Simulation summary

orthorhombic Ba<sub>3</sub>Sr(001) (space group Cmcm, orthorhombic) (6.8 Å thin film) was studied in HSE12s, where its average DOS within approximately ±0.2 eV of the Fermi level equals 1.189 states/eV per atom.
Within r2SCAN+D3(BJ), Ca3Sn (space group P63/mmc) is found to have an average DOS within approximately ±0.2 eV of the Fermi level of 0.302 states/eV per atom.
A (10-10)-oriented film of MoVC<sub>2</sub> (thickness t ≈ 10 Å) was studied in DFT-PBEsol, where its average DOS within approximately ±0.2 eV of the Fermi level equals 0.590 states/eV per atom.
Within DFT-r2SCAN, the (110) surface of Ca2LaRh (space group Cmcm) (7.5 Å film) is found to have an average DOS within approximately ±0.2 eV of the Fermi level of 0.832 states/eV per atom.